Q: What does r2SCAN+U give for YbCo4O8 (C2/m)?
A: The minimum Co–O interatomic distance is 1.84 Å and the minimum Yb–O interatomic distance is 2.22 Å.